First-principles data

Formula  Case  Functional  Remark  Result
α-cristobalite SiO₂(101) at a hydroxyl coverage of 4.9 nm⁻² (one OH per silanol Si)  reaction O-Si(OEt)3* + H2O2 → O-Si(OEt)2(OOH)* + EtOH (co-reactant's ligand exchange; following O-H* + Si(OEt)4 → O-Si(OEt)3* + EtOH; the grafted Si is bonded to one O of the surface), A_cell = 1.63 nm²  transition-state theory on rev-vdW-DF2//r2SCAN+rVV10  r2SCAN+rVV10 missed its lab check on barriers; a lower path may exist  log10 of the barrier-crossing rate in s⁻¹ per vacant site from the gas phase at 100 °C and 1 Torr -5.8; log10 of the barrier-crossing rate in s⁻¹ per vacant site from the gas phase at 200 °C and 1 Torr -4.3; log10 of the barrier-crossing rate in s⁻¹ per vacant site from the gas phase at 300 °C and 1 Torr -3.4; log10 of the barrier-crossing rate in s⁻¹ per vacant site from the gas phase at 400 °C and 1 Torr -2.7; log10(k_f/s⁻¹) at 100 °C starting from the adsorbed pre-reaction complex -2.2; log10(k_f/s⁻¹) at 200 °C starting from the adsorbed pre-reaction complex 0.8
Ge(111), with one Br on each top Ge atom  etch step Br2(g) → Br (on a further Br) + Br (on the site's neighbour Br and a further Br), with none of the surface's bonds parted (the first reaction of Br2 near the Ge-Ge back bond of (*Ge)3GeBr), 1.25 nm² cell  transition-state theory on r2SCAN+rVV10  this method missed its lab check on barriers; a lower path may exist; another bond may react more easily  log₁₀ of the barrier-crossing rate (s⁻¹ per free site) from the gas phase at 25 °C and 1 Torr -31.1; log₁₀ of the barrier-crossing rate (s⁻¹ per free site) from the gas phase at 250 °C and 1 Torr -16.9; log₁₀ of the barrier-crossing rate (s⁻¹ per free site) from the gas phase at 600 °C and 1 Torr -9.2; log₁₀[k(25 °C)/s⁻¹] for reaction from the adsorbed complex -24.2; log₁₀[k(250 °C)/s⁻¹] for reaction from the adsorbed complex -8.7
Si₀.₅Ge₀.₅(100)-(2×1) with one F per dimer atom  etch step F2(g) → F (on a further Ge) + F (on a further Si), with the surface's Ge-Si parted (the first reaction of F2 near the Si-Ge back bond of (*Ge)SiF3; once the site has reacted with 2 F2), near the site: one Ge atom starts bonded to Si at 2.36, Ge at 2.43, Ge at 2.44, Ge at 2.45 Å, 1.22 nm² cell  transition-state theory on RPBE//r2SCAN+rVV10  r2SCAN+rVV10 missed its lab check on barriers; another bond may react more easily; one random arrangement of the alloy; the saddle may be that of another motion  log10 r (r in s⁻¹ per free site) from the gas phase at 1 Torr, 25 °C -2.6; log10 r (r in s⁻¹ per free site) from the gas phase at 1 Torr, 250 °C 0.0; log10 r (r in s⁻¹ per free site) from the gas phase at 1 Torr, 600 °C 1.5
non-passivated silicon(111)-(2×2) bearing adatoms and rest atoms  etch step CH3Cl(g) → CH3 (on 1 Si) + Cl (on 1 Si) (CH3Cl breaking its C-Cl bond), 1.54 nm² slab cell  transition-state theory on rev-vdW-DF2//r2SCAN+rVV10  not checked against measurements  log10 r (r in s⁻¹ per free site) from the gas phase at 1 Torr, 25 °C 0.3; log10 r (r in s⁻¹ per free site) from the gas phase at 1 Torr, 250 °C 1.0; log10 r (r in s⁻¹ per free site) from the gas phase at 1 Torr, 600 °C 1.6; log10 of the rate coefficient in s⁻¹ for crossing the activation barrier from the adsorbed state, 25 °C 4.6; log10 of the rate coefficient in s⁻¹ for crossing the activation barrier from the adsorbed state, 250 °C 7.5; log10 of the rate coefficient in s⁻¹ for crossing the activation barrier from the adsorbed state, 600 °C 9.1
amorphous Si₃N₄ surface terminated with 4.3 NH₂ and 4.3 NH per nm²  etch step (*N)2(*NH)Si(OH) + H2O(g) → (*N)(*NH)Si(OH)2 + *NH (H2O breaking the Si-N back bond (to *N), with a neighbouring group of the surface as the proton's relay), Si site with initial bond lengths Si-O 1.64 Å and Si-N 1.71, 1.79, 1.86 Å, breaking the 1.86 Å bond, 1.16 nm² cell  transition-state theory on HSE06-D3(BJ)//r2SCAN+rVV10  r2SCAN+rVV10 missed its lab check on barriers; a higher saddle may lie on the way; a lower path may exist; its edge-sharing tetrahedra may be unusually reactive; one patch of a glass that a learned potential made; one site of one small amorphous model; the surface is metastable, as it has a lower form  log₁₀ of the barrier-crossing rate (s⁻¹ per free site) from the gas phase at 250 °C and 1 Torr -9.0; log₁₀ of the barrier-crossing rate (s⁻¹ per free site) from the gas phase at 600 °C and 1 Torr -4.8; log₁₀[k(25 °C)/s⁻¹] for reaction from the adsorbed complex -16.9; log₁₀[k(250 °C)/s⁻¹] for reaction from the adsorbed complex -4.8; log₁₀[k(600 °C)/s⁻¹] for reaction from the adsorbed complex 1.7
hydroxylated (010) surface of β-Ga₂O₃ with terminal and bridging OH densities of 5.8 and 5.8 nm⁻², respectively  reaction OH* + H2O2 → OOH* + H2O (surface group's replacement), in-plane supercell area 1.37 nm²  transition-state theory on HSE06-D3(BJ)//r2SCAN+rVV10  not checked against measurements; the products lie above the transition state  log10 r (r in s⁻¹ per free site), from the gas phase at 1 Torr and 300 °C 4.9; log10 r (r in s⁻¹ per free site), from the gas phase at 1 Torr and 400 °C 4.3; lg(k/s⁻¹), adsorbed state → TS, at 100 °C 7.8; lg(k/s⁻¹), adsorbed state → TS, at 200 °C 8.8; lg(k/s⁻¹), adsorbed state → TS, at 300 °C 9.4; lg(k/s⁻¹), adsorbed state → TS, at 400 °C 9.9
F-terminated m-HfO₂(1̄11) (18.3 F nm⁻²)  ligand transfer F* + CCl4 → Cl* + CFCl3, which hands Cl to a top Hf atom (originally bonded to 5 F and 3 O), 1.31 nm² slab cell  transition-state theory on HSE06-D3(BJ)//r2SCAN+rVV10  r2SCAN+rVV10 missed its lab check on barriers; a lower path may exist; the products lie above the transition state; the starting site has a lower form; the surface is metastable, as it has a lower form  log10 r (r in s⁻¹ per free site) from the gas phase at 1 Torr, 150 °C -7.0; log10 r (r in s⁻¹ per free site) from the gas phase at 1 Torr, 250 °C -5.4; log10 r (r in s⁻¹ per free site) from the gas phase at 1 Torr, 350 °C -4.2; log10 of the rate coefficient in s⁻¹ for crossing the activation barrier from the adsorbed state, 150 °C -1.8; log10 of the rate coefficient in s⁻¹ for crossing the activation barrier from the adsorbed state, 250 °C 0.9; log10 of the rate coefficient in s⁻¹ for crossing the activation barrier from the adsorbed state, 350 °C 2.7
fluorinated α-Al₂O₃ (0001) surface with an F coverage of 10.2 nm⁻²  ligand transfer F* + BCl3 → Cl* + BFCl2, which hands Cl to a top Al atom (originally bonded to 2 O and 2 F), 1.37 nm² slab cell  transition-state theory on rev-vdW-DF2//r2SCAN+rVV10  r2SCAN+rVV10 missed its lab check on barriers; a lower path may exist; the starting site has a lower form  log10 r (r in s⁻¹ per free site) from the gas phase at 1 Torr, 150 °C 3.4; log10 r (r in s⁻¹ per free site) from the gas phase at 1 Torr, 250 °C 3.0; log10 r (r in s⁻¹ per free site) from the gas phase at 1 Torr, 350 °C 2.8
OH-terminated amorphous InGaZnO₄ (6.9 OH nm⁻²)  reaction OH* + aniline → NHPh* + H2O (surface group's replacement), A_cell = 1.16 nm²  transition-state theory on HSE06-D3(BJ)//r2SCAN+rVV10  not checked against measurements; a higher saddle may lie on the way; one patch of a glass that a learned potential made; the barrier may be largely the molecule's release from another site; the products lie above the transition state  log10 of the barrier-crossing rate in s⁻¹ per vacant site from the gas phase at 300 °C and 1 Torr 4.0; log10 of the barrier-crossing rate in s⁻¹ per vacant site from the gas phase at 400 °C and 1 Torr 3.5; log10(k_f/s⁻¹) at 100 °C starting from the adsorbed pre-reaction complex 4.1; log10(k_f/s⁻¹) at 200 °C starting from the adsorbed pre-reaction complex 6.0; log10(k_f/s⁻¹) at 300 °C starting from the adsorbed pre-reaction complex 7.3; log10(k_f/s⁻¹) at 400 °C starting from the adsorbed pre-reaction complex 8.1
α-AlF₃(011̄2) at the pentacoordinated surface site  ligand transfer F* + SiHCl(CH3)2 → H* + SiFCl(CH3)2, which hands H to a top Al atom (originally bonded to 5 F), 1.92 nm² slab cell  transition-state theory on rev-vdW-DF2//r2SCAN+rVV10  r2SCAN+rVV10 missed its lab check on barriers; a lower path may exist  log10 r (r in s⁻¹ per free site) from the gas phase at 1 Torr, 150 °C -13.8; log10 r (r in s⁻¹ per free site) from the gas phase at 1 Torr, 250 °C -11.2; log10 r (r in s⁻¹ per free site) from the gas phase at 1 Torr, 350 °C -9.5; log10 of the rate coefficient in s⁻¹ for crossing the activation barrier from the adsorbed state, 150 °C -11.5; log10 of the rate coefficient in s⁻¹ for crossing the activation barrier from the adsorbed state, 250 °C -7.0; log10 of the rate coefficient in s⁻¹ for crossing the activation barrier from the adsorbed state, 350 °C -3.9
clean InP(001)-2×4 with mixed dimers  reaction CCl4(g) → CCl3* + Cl* (dissociative adsorption; CCl3 goes to the P atom and Cl to the In atom) at the two atoms of one dimer (bare In and bare P), 2.77 nm² cell  transition-state theory on rev-vdW-DF2//r2SCAN+rVV10  r2SCAN+rVV10 missed its lab check on barriers  log10 r (r in s⁻¹ per free site), from the gas phase at 1 Torr and 400 °C 2.5; log10 r (r in s⁻¹ per free site), from the gas phase at 1 Torr and 550 °C 2.6; log10 r (r in s⁻¹ per free site), from the gas phase at 1 Torr and 700 °C 2.7; lg(k/s⁻¹), adsorbed state → TS, at 400 °C 10.7; lg(k/s⁻¹), adsorbed state → TS, at 550 °C 11.1; lg(k/s⁻¹), adsorbed state → TS, at 700 °C 11.4
otherwise pristine GaAs(001)-(2×4)β2  reaction AsH3(g) + CH3* → AsH2* + CH4(g) (exchange with a surface group; the molecule's H atom bonds to the surface group's C atom, and the rest of the molecule stays on the surface) at a surface Ga atom at the trench's edge, H bonded to a neighbouring As, A = 2.55 nm² per cell  transition-state theory on r2SCAN+rVV10  not checked against measurements  log10 r (r in s⁻¹ per free site), from the gas phase at 1 Torr and 400 °C -2.4; log10 r (r in s⁻¹ per free site), from the gas phase at 1 Torr and 550 °C -1.6; log10 r (r in s⁻¹ per free site), from the gas phase at 1 Torr and 700 °C -1.0; lg(k/s⁻¹), adsorbed state → TS, at 400 °C 3.6; lg(k/s⁻¹), adsorbed state → TS, at 550 °C 5.1; lg(k/s⁻¹), adsorbed state → TS, at 700 °C 6.2
zinc-blende ZnS(110), one H₂S per outermost Zn, one in three present as SH + H  etch step *Zn + *SH + HCl(g) → *Zn-Cl + H2S(g) (HCl turning SH into H2S), 1.22 nm² slab cell  transition-state theory on RPBE//r2SCAN+rVV10  not checked against measurements; the reference surface relaxed to a lower form  log10 r (r in s⁻¹ per free site) from the gas phase at 1 Torr, 25 °C -8.3; log10 r (r in s⁻¹ per free site) from the gas phase at 1 Torr, 250 °C -3.8; log10 r (r in s⁻¹ per free site) from the gas phase at 1 Torr, 600 °C -1.3
fluorinated anatase TiO2(101), with 5.2 terminal F and 5.2 bridging F per nm²  etch step *TiF + HF(g) → *TiF-F + H (on 1 O), where F is shared with Ti (HF splitting its H-F bond), at a site with one Ti that starts bonded to O at 1.86, O at 1.93, O at 1.93, O at 1.96, O at 2.00 and F at 1.98 Å, 1.16 nm² cell  transition-state theory on r2SCAN+rVV10  not checked against measurements  log₁₀ of the barrier-crossing rate (s⁻¹ per free site) from the gas phase at 25 °C and 1 Torr -20.3; log₁₀ of the barrier-crossing rate (s⁻¹ per free site) from the gas phase at 250 °C and 1 Torr -10.7; log₁₀ of the barrier-crossing rate (s⁻¹ per free site) from the gas phase at 600 °C and 1 Torr -5.5; log₁₀[k(25 °C)/s⁻¹] for reaction from the adsorbed complex -14.7; log₁₀[k(250 °C)/s⁻¹] for reaction from the adsorbed complex -3.5